DFT results

[DFT-PBE] ordered Sn0.125Si0.375Ge0.5 [No. 6]: lattice parameter a = 7.049 Å, cell parameter along the b axis = 4.061 Å, unit-cell parameter c = 7.066 Å, theoretical density = 4.295 g/cm^3, average distance from each atom to its closest neighbor = 2.457 Å, cell angle beta (conventional cell) = 109.4 degrees
[DFT (r2SCAN)] Li7Pb2 [No. 65], +0.75% uniaxial strain along [100]: lattice parameter a = 10.11 Å, cell parameter along the b axis = 13.90 Å, unit-cell parameter c = 4.749 Å, theoretical density = 4.605 g/cm^3, average distance from each atom to its closest neighbor = 2.782 Å, minimum first-shell distance around Li = 2.723 Å [experiment: unstrained Li7Pb2 (hexagonal, P321): density = 4.53 g/cm³ (helium displacement densitometer)]
[DFT-PBE] ordered Zn0.5Cd0.5Te [No. 156], -1.5% uniaxial strain along [11-20]: lattice parameter a = 4.514 Å, unit-cell parameter c = 29.93 Å, theoretical density = 5.505 g/cm^3, average distance from each atom to its closest neighbor = 2.745 Å, minimum first-shell distance around Zn = 2.678 Å, maximum distance from Zn to its first-shell neighbors = 2.741 Å
[DFT (r2SCAN)] ordered W0.5Mo0.5N [No. 25], -1.5% uniaxial strain along [100]: lattice parameter a = 2.817 Å, cell parameter along the b axis = 2.885 Å, unit-cell parameter c = 4.980 Å, theoretical density = 12.63 g/cm^3, average distance from each atom to its closest neighbor = 2.169 Å, minimum first-shell distance around Mo = 2.175 Å
[DFT-PBE] La2ScAlO6 [P4/mmm], at 4 GPa: lattice parameter a = 5.501 Å, unit-cell parameter c = 3.959 Å, theoretical density = 6.178 g/cm^3, average distance from each atom to its closest neighbor = 2.072 Å, average of the 6 shortest interatomic distances from the Sc site = 2.016 Å
[DFT-PBE] IrCo2Ni [No. 156]: lattice parameter a = 2.616 Å, unit-cell parameter c = 16.37 Å, theoretical density = 12.63 g/cm^3, average distance from each atom to its closest neighbor = 2.499 Å, minimum first-shell distance around Ir = 2.603 Å, maximum distance from Ir to its first-shell neighbors = 2.628 Å
[DFT-PBE] Nb2O5 (niobia) [No. 139], at 5 GPa: lattice parameter a = 5.238 Å, unit-cell parameter c = 9.412 Å, theoretical density = 3.418 g/cm^3, average distance from each atom to its closest neighbor = 1.895 Å, average of the 5 shortest interatomic distances from the Nb site = 1.905 Å [experiment: Nb2O5 (phase not stated) at ambient pressure: density = 4.47 g/cm³ (theoretical (fully dense))]
[PBE+U] Mg5ZrCr4O15 [No. 25]: lattice parameter a = 3.874 Å, cell parameter along the b axis = 18.22 Å, unit-cell parameter c = 4.552 Å
[DFT-PBE] Sc2InN3 [No. 164]: lattice parameter a = 3.255 Å, unit-cell parameter c = 7.870 Å, theoretical density = 5.675 g/cm^3, average distance from each atom to its closest neighbor = 2.273 Å
[DFT (r2SCAN)] ordered Ta0.5Nb0.5As [No. 166]: lattice parameter a = 3.702 Å, unit-cell parameter c = 18.31 Å, theoretical density = 9.711 g/cm^3, average distance from each atom to its closest neighbor = 2.621 Å
[DFT-PBE] Zr3TiO8 [Amm2], -1% uniaxial strain along [100]: lattice parameter a = 3.546 Å, cell parameter along the b axis = 7.172 Å, unit-cell parameter c = 10.60 Å, theoretical density = 5.539 g/cm^3, average distance from each atom to its closest neighbor = 2.011 Å, minimum first-shell distance around O = 1.944 Å
[PBE+U] CrMn2PO7 [No. 8]: lattice parameter a = 6.316 Å, cell parameter along the b axis = 8.686 Å, unit-cell parameter c = 4.893 Å, cell angle beta (conventional cell) = 101.0 degrees
[DFT-PBEsol] In4P2AsSb [P-4m2], at 6 GPa: lattice parameter a = 4.189 Å, unit-cell parameter c = 11.81 Å, theoretical density = 5.755 g/cm^3, average distance from each atom to its closest neighbor = 2.534 Å, minimum first-shell distance around Sb = 2.692 Å, maximum distance from Sb to its first-shell neighbors = 2.692 Å
[DFT-PBE] BaSrTi2O6 (BST 50/50) [No. 6], -1.5% uniaxial strain along [100]: lattice parameter a = 3.974 Å, cell parameter along the b axis = 3.969 Å, unit-cell parameter c = 8.148 Å, theoretical density = 5.385 g/cm^3, average distance from each atom to its closest neighbor = 2.066 Å, minimum first-shell distance around Ti = 1.827 Å
[DFT-PBE] ordered GaAs0.5Sb0.5 [No. 25]: lattice parameter a = 4.237 Å, cell parameter along the b axis = 12.75 Å, unit-cell parameter c = 5.951 Å, theoretical density = 5.207 g/cm^3, average distance from each atom to its closest neighbor = 2.551 Å, minimum first-shell distance around As = 2.501 Å
[DFT-PBEsol] HfMoN2 [No. 156], -1.6% biaxial strain in the (0001) plane: lattice parameter a = 2.891 Å, unit-cell parameter c = 17.31 Å, theoretical density = 12.02 g/cm^3, average distance from each atom to its closest neighbor = 2.194 Å, minimum first-shell distance around Mo = 2.171 Å, maximum distance from Mo to its first-shell neighbors = 2.180 Å